First-principles data

Np2Rh2Sn (P4/mbm), +3% uniaxial strain along [001] | PBEsol+SOC | density of states within about 0.2 eV of the Fermi level 2.300 states/eV per atom | largest spin moment on one atom 2.823 μB | largest orbital moment on one atom, in size 2.758 μB
VPt₄Ge₃ (I4/mmm) | BEEF-vdW | density of states within about 0.2 eV of the Fermi level 0.735 states/eV per atom | spin polarisation near the Fermi level 24.00 % | largest spin moment on one atom 1.648 μB
CsCl-type CoSi (Pm-3m) | GW (G₀W₀@PBEsol) | density of states within about 0.2 eV of the Fermi level 0.858 states/eV per atom | spin polarisation near the Fermi level -61.15 %
NbMoN₂ (R3̄m), 12 GPa | LDA | density of states within about 0.2 eV of the Fermi level 0.645 states/eV per atom | mean Fermi velocity 5.487 10⁵ m/s
Ti₄NbMo₅ (P4/mmm) | r2SCAN-L | density of states within about 0.2 eV of the Fermi level 1.538 states/eV per atom
Sr₂Au₄AgSn₃ (P4̄m2) | LDA | density of states within about 0.2 eV of the Fermi level 0.372 states/eV per atom
Mn₂CoNi₃ (Cmmm) | optB88-vdW | density of states within about 0.2 eV of the Fermi level 1.190 states/eV per atom | spin polarisation near the Fermi level 37.32 % | largest spin moment on one atom 2.765 μB
La₄AsPTe₂ (Pmm2), -2% (001) biaxial strain | r2SCAN | density of states within about 0.2 eV of the Fermi level 0.334 states/eV per atom | energy relative to the unstrained cell 9.617 meV/atom | mean in-plane stress, positive in tension -2.547 GPa